wurtzite ZnO (space group No. 186) was studied in r²SCAN, where its net spin moment equals 0.00 μB/atom. As measured, ZnO (P63mc) has a saturation moment per atom of 0.0045 μB (298 K, defect-induced, 480 nm sputtered oxygen-tuned film; thicker films diamagnetic, SQUID magnetometry).